Calculated properties

[PBEsol ΔSCF on r2SCAN+rVV10 geometries] F-terminated m-HfO2(-111) (18.3 F nm⁻²), surface Hf atom (bonded to 5 F and 2 O, and to Cl of the adsorbate; 1.0 Å below the adsorbate-free surface's top heavy atom) beside intact adsorbed TaCl5, adsorbate coverage of 0.76 per nm² (remark: its lab check passed, but had no case like this; the surface is metastable, as it has a lower form; partly dissociated, with a bond stretched by over 18%; a bond of the surface opens; less sure, as electrons probably drifted into a level that the hole pulls down; less sure for a transition metal in a compound): core-level Hf 4f7/2 binding-energy shift (relative to the substrate's own line) = 1.80 eV
[HSE06 hybrid DFT] Si-I, complex formed by an interstitial F atom and a substitutional Ge atom, total spin moment of 1 μB in the 0 charge state and 0 μB in the -1 charge state, with a metastable structure in the -1 charge state (remark: one charge is never the lowest (negative U); it has rearranged away from the named sites; the pair isn't bound at some charges; one charge would lose its carrier to a band; such values missed their lab check): relaxation energy (charge 0, from the geometry of charge -1) = 0.18 eV, Huang Rhys factor (charge 0, from the geometry of charge -1) = 12, effective phonon energy (charge 0, along the 0/-1 configuration coordinate) = 15 meV, relaxation energy (charge -1, from the geometry of charge 0) = 0.11 eV, Huang Rhys factor (charge -1, from the geometry of charge 0) = 7.4, effective phonon energy (charge -1, along the 0/-1 configuration coordinate) = 15 meV
[r2SCAN meta-GGA] amorphous multicomponent oxide with In, Ga and Zn cations in a mole ratio of 1:3:6, O atom (bonded to 2 Ga and 1 Zn; 2.90 Å from the defect) at an O vacancy holding one H (charge -1; as H on metal; the missing O was bonded to 2 Ga and 2 Zn; nearest metals Zn at 1.8 Å, Zn at 2.2 Å, Ga at 2.7 Å, Ga at 3.1 Å and Ga at 3.4 Å) (remark: such values missed their lab check; a learned potential made the glass; it may ionize in a larger cell; metals trap two of the electrons, and in HSE06 such forms are almost never as stable as charge +1): quadrupole coupling C_Q of ¹⁷O = 5.13 MHz, field-gradient asymmetry η = 0.87
[ωB97M-V//ωB97X-D3(BJ)] gas-phase dissociative electron attachment e⁻ + LaCp2(SH) → LaCp(SH) + Cp⁻ (remark: not checked against measurements): thermochemical threshold energy at 0 K = 2.79 eV
[DD-PBE0 on HSE06 geometries] wurtzite AlN in P63mc, complex formed by a Zr-for-Al substitution and a S-for-N substitution, charge 0, spin 1, about C3v symmetry, nucleus: Zr with 4 N at 2.12 to 2.46 Å and 1 S at 2.43 Å, part of the defect and with the most spin (remark: hardly checked against measurements for such a metal; the orbital term is left out, and may be large; the isotropic part lacks core polarization): axial ⁹¹Zr hyperfine coupling b (A∥ = a + 2b) = -7.56 MHz
[HSE06-D3(BJ)//r2SCAN+rVV10] β-Si3N4(0001) surface with 6.0 NH2/nm² and 6.0 NH/nm², reaction N-H* + N-InMe2* → (N)2InMe* + CH4 (later ligand exchange; following N-H* + InMe3 → N-InMe2* + CH4; the grafted In is bonded to one N and two NH2 of the surface), in-plane supercell area of 1.50 nm² (remark: r2SCAN+rVV10 missed its lab check on barriers): activation barrier = 1.35 eV, reverse barrier (from the adsorbed products) = 1.70 eV
[rev-vdW-DF2] α-cristobalite SiO2(101) with 4.9 single silanols per nm², band of the symmetric C-H stretch of CH3 bonded to Hf (one mode per cell) at the reacting site after the step O-H* + Hf(MeCp)2Me(OMe) → O-Hf(MeCp)Me(OMe)* + MeCpH, 1.6 nm² cell (remark: such values missed their lab check in r2SCAN+rVV10; the product may have lower forms): harmonic wavenumber = 2910 cm-1
[rev-vdW-DF2//r2SCAN+rVV10] fluorinated monoclinic ZrO2(-111) surface at a F coverage of 18.0 nm⁻², ligand transfer F* + TiCl4 → Cl* + TiFCl3, which hands Cl to a top Zr atom (originally bonded to 5 F and 3 O; already with 1 Cl in place of as many F), surface area of 1.33 nm² per cell (remark: not checked against measurements; the ligand ends on another atom; the starting surface has a lower form; the surface is metastable, as it has a lower form): reaction energy (from the most strongly bound state found to the separated products) = 0.83 eV
[r2SCAN+rVV10] hydroxylated α-Al2O3(1-102), with 4.1 terminal OH and 4.1 bridging OH per nm², after adsorbing 1.6 HCl per nm², surface area of 1.22 nm² per cell (remark: from a provisional projection; the starting surface has a lower form): mean H-O ICOHP (added H bonded to 1 O) = -8.51 eV, mean H-O bond order ICOBI (added H bonded to 1 O) = 0.65
[LAK on r2SCAN geometries] a-InZnO (In:Zn = 1:2), H atom (of a hydroxyl; nearest O at 0.980 and 1.80 Å; its O has Zn at 1.99 Å (which has 4 O), In at 2.23 Å (6 O), In at 2.35 Å (5 O)) at interstitial H (charge -1; as a hydroxyl; nearest metals Zn at 2.2 Å, Zn at 2.2 Å, Zn at 2.6 Å, In at 2.7 Å and In at 2.9 Å) (remark: such values missed their lab check, which had only other elements; a learned potential made the glass; it may ionize in a larger cell; metals trap two of the electrons, and in HSE06 such forms are almost never as stable as charge +1): quadrupole coupling C_Q of ²H = 0.240 MHz, field-gradient asymmetry η = 0.09
[LAK on r2SCAN geometries] amorphous Ga-Zn oxide (Ga:Zn = 1:1), O atom (bonded to 2 Ga and 1 Zn; 2.98 Å from the defect) at interstitial H (charge +1; as a hydroxyl; nearest metals Ga at 2.3 Å, Ga at 2.3 Å, Zn at 2.4 Å, Ga at 2.7 Å and Zn at 3.0 Å) (remark: such values missed their lab check; a learned potential made the glass; includes a lasting rearrangement of the glass): quadrupole coupling C_Q of ¹⁷O = 3.79 MHz
[r2SCAN+rVV10 with PBEsol's Born charges and ε∞] NaCl-type SrO with 4 Ba substituted for Sr per 16 formula units, monodomain at 0 K and constant strain, one unstressed quasi-random configuration, SG P1, pseudocubic lattice parameters a ≤ b ≤ c (remark: not checked against measurements): permittivity between fields of ±1 MV/cm (along a) = 25.3, polarization induced by 1 MV/cm (along a, in the stiffer sense) = 2.15 μC/cm², energy density stored at 1 MV/cm (along a, in the stiffer sense) = 1.07 J/cm³, polarization induced by 1 MV/cm (along a, in the softer sense) = 2.16 μC/cm², energy density stored at 1 MV/cm (along a, in the softer sense) = 1.08 J/cm³
[r2SCAN meta-GGA] monoclinic HfO2(001) between Ti3AlC(001) electrodes, Ti atom (bonded to 2 C at 2.12 to 2.17 Å, 1 O at 2.13 Å and 2 Al at 2.78 to 2.92 Å; bonded to the added C; in the electrode's outer plane) at interstitial C (0.5 Å outside the electrode's outer plane) in a stack (remark: one small model of the interface; the stack's own moments are left out): Bader charge of Ti (ground state) = 1.29 e
[r2SCAN meta-GGA] wurtzite GaN in P63mc, Al on Ga's site next to a vacancy of Ga, net spin 3 μB at charge 0 and 2 μB at charge -1 (remark: the spin is unsure; such values missed their lab check): relaxation energy (charge 0, from the geometry of charge -1) = 0.38 eV, Huang Rhys factor (charge 0, from the geometry of charge -1) = 9.0, effective phonon energy (charge 0, along the 0/-1 configuration coordinate) = 32 meV, relaxation energy (charge -1, from the geometry of charge 0) = 0.37 eV, Huang Rhys factor (charge -1, from the geometry of charge 0) = 7.8, effective phonon energy (charge -1, along the 0/-1 configuration coordinate) = 36 meV
[CCSD(T)//ωB97X-D3(BJ)] gas-phase dissociative electron attachment e⁻ + Ta(NEt)Cl3 → TaCl3 + NEt⁻ (remark: not checked against measurements; a ground state's spin is unsure; spin-contaminated): thermochemical threshold energy at 0 K = 6.09 eV
[HSE06 ΔSCF on r2SCAN+rVV10 geometries] hydroxyl-terminated hexagonal La2O3(0001) with a surface OH density of 10.0 nm⁻², Ta atom (in C6H18N3Ta; bonded to 3 N, and to 3 O of the surface) of the adsorbed product of the step O-H* + O-Ta(NMe2)4* → (O)2Ta(NMe2)3* + HNMe2 (earlier: Ta(NMe2)5 binds at O-H and loses NMe2 as HNMe2), adsorbate coverage of 0.83 per nm² (remark: not checked against measurements; one of several forms of this termination; the surface is metastable, as it has a lower form; the product may have lower forms; a little less sure, as it converged slowly; less sure for a transition metal in a compound): core-level Ta 4f7/2 binding-energy shift (relative to Ta bonded to 5 N in gaseous Ta(NMe2)5) = -1.21 eV
[RPBE on r2SCAN+rVV10 geometries] shorted metal-ferroelectric-metal structure of Pca2_1 Hf0.5Zr0.5O2(111) with Ru(0001) as top and bottom electrodes, 6 cation planes thick, ordered alloy, hcp Ru strained to fit the film, abrupt single-domain model, polarization counted from cubic fluorite, polarized from bottom to top, with one added O atom just under cation plane 3 from the bottom (by its place in the cubic fluorite), one per 45 Å², neutral cell (remark: not checked against measurements; the defect may be spread over several sites; includes a change in the film far from the defect; includes a slide or shear of the stack; includes the electrode's rearranging): formation energy of the added O (relative to O2 at 0 K, uncorrected) = -1.31 eV
[HSE06 on r2SCAN geometries] amorphous In2O3, O atom (bonded to 4 In; 3.46 Å from the defect) at interstitial H (charge -1; as a hydroxyl; nearest metals In at 2.6 Å, In at 2.7 Å, In at 2.8 Å, In at 3.5 Å and In at 3.6 Å) (remark: such values missed their lab check; a learned potential made the glass; the structure isn't a minimum in HSE06; it may ionize in a larger cell; metals trap two of the electrons, and in HSE06 such forms are almost never as stable as charge +1; includes a lasting rearrangement of the glass): quadrupole coupling C_Q of ¹⁷O = 1.29 MHz
[r2SCAN meta-GGA] SiC in P63mc, Ta substituting for Si at the C-core basal-plane 30° Shockley partial, 4H polytype, Burgers vector 1/3⟨1-100⟩, line along ⟨11-20⟩, glide plane (0001), core structure: glide set, with its core atoms paired along the line, one defect per 12.3 Å of line (remark: this method missed its lab check in Si): binding energy to the dislocation (positive if they attract, Fermi level 0.44 eV above the valence band) = 0.79 eV, binding energy to the dislocation (positive if they attract, Fermi level 1.85 eV above the valence band) = 1.96 eV
[DFT (PBEsol)] Cu in Fm-3m, solute element Sb at the (100)-oriented free surface, (9 -1 1) vicinal slab, no reconstruction, steps ∥ [011], terraces 11.4 Å across, 1 Sb/7.6 Å of step, Sb-for-Cu substitution at the step edge: height above the unrelaxed step edge = 0.33 Å, offset from the unrelaxed step edge towards the lower terrace = 0.06 Å, shortest Sb-Cu distance = 2.60 Å
[rev-vdW-DF2//r2SCAN+rVV10] (2×1) Ge(100) with H on every dimer atom, one each, etch step (*Ge)2GeBr2 + Br(g) → (*Ge)GeBr3 + *Ge• (Br• breaking the Ge-Ge back bond; once the site has reacted with 1 HBr), surface area of 1.28 nm² per cell (remark: not checked against measurements; the path was followed in a higher electronic state; without the halogen atom's spin-orbit coupling): reaction energy (from the separated reactants to the product) = -1.42 eV
[HSE06 on r2SCAN geometries] amorphous In-Ga-Zn oxide (In:Ga:Zn = 1:4:1), O atom (bonded to 1 In, 1 Ga and 1 Zn at 1.91 to 2.10 Å), defect-free, quenched sample 4 (remark: such values missed their lab check; a learned potential made the glass): quadrupole coupling C_Q of ¹⁷O = 5.25 MHz
[optB86b-vdW on r2SCAN geometries] HfN in Fm-3m, Ga-for-N substitution (remark: not checked against measurements): solution energy (against bulk Ga and N2) = 6.88 eV
[RPBE//r2SCAN+rVV10] fluorinated monoclinic ZrO2(-111) surface at a F coverage of 18.0 nm⁻², reaction Zr* + 4 F* + CF3COOH(g) → Zr vacancy + ZrF3(CF3COO)(g) + HF(g) at a top Zr atom (originally bonded to 6 F; already out on the surface, 6.4 Å from its lattice site), reconstructed surface, 1.33 nm² cell (remark: r2SCAN+rVV10 missed its lab check on which materials etch; the surface has many rebuilt forms, and lower ones may exist; the surface is metastable, as it has a lower form): overall reaction energy per atom removed = 1.37 eV